Computed values

According to r2SCAN+rVV10, a Ti atom (bonded to 4 I, and to N of the surface) of intact adsorbed TiI4 on (0001) face of beta-Si3N4 bearing 6.0 NH2 and 6.0 NH species per square nanometre (surface concentration Γ = 0.67 nm⁻²) (remark: a bond of the surface opens) has a shortest bond length Ti-I of 2.68 Å, a longest bond length Ti-I of 2.76 Å, a bond length Ti-N (to the surface) of 1.92 Å and a height above the adsorbate-free surface's top heavy atom of 2.0 Å.